Computed values

Compound & Space group & System & Theory & Remark & Result \\
\hline
IGZO & P2/m, no. 10 & Cr incorporated on the Ga sublattice, Ga and Zn arranged in rows, +1 charge state, total spin 1, symmetry close to Cs & DD-PBE0 on HSE06 geometries & - & total spin population on the Cr atoms 1.94 electrons; total spin population on the Ga atoms 0.01 electrons; total spin population on the In atoms 0.01 electrons; total spin population on the O atoms 0.04 electrons; total spin population on the Zn atoms 0.00 electrons \\
Li₂PtGa & F4̄3m, no. 216 & (110) single crystal, in-plane transport perpendicular to [11̄0], fully diffuse surface scattering (p = 0) & r2SCAN + a Boltzmann size-effect model & not checked against measurements; its bulk resistivity comes from a calculation that missed its lab check & thin-film resistivity at 295 K and 5 nm thickness 17.6 μΩ·cm; thin-film resistivity at 295 K and 10 nm thickness 13.2 μΩ·cm; thin-film resistivity at 295 K and 20 nm thickness 10.8 μΩ·cm \\